DFT results

BEEF-vdW gives BiPt4Sc4Sb3 (P-43m, #215) a ΔE_mix vs. F-43m ScPtSb and F-43m ScPtBi of 2.486 meV atom⁻¹.